First-principles data

crystal, symmetry, system, experimental value, method, electron affinity (EA) [eV]
(100) orthorhombic cobalt tetraborate surface, No. 63, "top layer O, then B, from the bulk band edges", -, r²SCAN+U, 5.69
(100) monoclinic silicon dioxide surface, No. 15, "top layer SiO, then O, from the bulk band edges", SiO2 (phase not stated): electron affinity = 0.9 eV, HSE, 3.45